First-principles data

## Y4Zr3O12 (space group P-1, #2), Ta_Zr defect (site 2 of 2), sublattice concentration 1/6
DFT-HSE06 results
computed widest gap near the Fermi level: 4.331 eV
computed gap between filled and empty levels: 1.439 eV
net spin moment of the cell: 1 μB
largest spin moment on one atom: 0.414 μB

## Fr2LuAgBr6 (space group Fm-3m, #225)
DD-RSH-CAM results
computed widest gap near the Fermi level: 5.942 eV
computed gap between filled and empty levels: 5.942 eV

## ordered Mg0.25Hg0.75Te (space group Pmn21, #31), neutral Vac_Te defect (site 2 of 3), 32 atoms/cell
DFT-HSE06 results
computed widest gap near the Fermi level: 1.280 eV
computed gap between filled and empty levels: 1.280 eV

## WSeTe (space group Pmmn, #59), Bi_Se defect, sublattice concentration 1/8
DFT-HSE06 results
computed widest gap near the Fermi level: 0.595 eV
computed gap between filled and empty levels: 0.000 eV

## 2H-WSe2, Pt_W defect, sublattice concentration 1/8
DD-RSH-CAM results
computed widest gap near the Fermi level: 0.697 eV
computed gap between filled and empty levels: 0.697 eV
observed: undoped WSe2 (2H, P63/mmc): band gap 1.2 eV (bulk, indirect)

## Ga6PAs4Sb (space group Pm, #6), neutral Sb_As defect (site 4 of 4), 24 atoms/cell
B3PW91 results
computed widest gap near the Fermi level: 1.100 eV
computed gap between filled and empty levels: 1.100 eV

## Mn2RuC6N6 (space group P-31m), neutral Ru-on-Mn antisite, 30-atom cell
DFT-r2SCAN results
computed widest gap near the Fermi level: 1.718 eV
computed gap between filled and empty levels: 1.718 eV

## RhSi3As2 (space group P1, #1), Pd_Rh defect (site 2 of 2), sublattice concentration 1/6
DFT-HSE06 results
computed widest gap near the Fermi level: 0.303 eV
computed gap between filled and empty levels: 0.000 eV

## Li2TaNbO6 (space group R3), Zr substituting for Ta, 1 in 4
DFT-r2SCAN results
computed widest gap near the Fermi level: 3.931 eV
computed gap between filled and empty levels: 0.000 eV

## CdZn5Te6 (space group R3, #146), Ga_Zn defect (site 3 of 3), sublattice concentration 1/20
vdW-DF-cx results
computed widest gap near the Fermi level: 0.956 eV
computed gap between filled and empty levels: 0.000 eV

## 1T-HfSe2 (space group P-3m1), La substituting for Hf, 1 in 9
HSE06+D3(BJ) results
computed widest gap near the Fermi level: 1.267 eV
computed gap between filled and empty levels: 0.000 eV
observed: HfSe2 (P-3m1): band gap 1.13 eV (n-type)

## Sb6S2Se4Te3 (space group P1, #1), neutral Vac_Se defect (site 1 of 4), 30 atoms/cell
GW (G0W0@r2SCAN) results
computed widest gap near the Fermi level: 0.656 eV
computed gap between filled and empty levels: 0.656 eV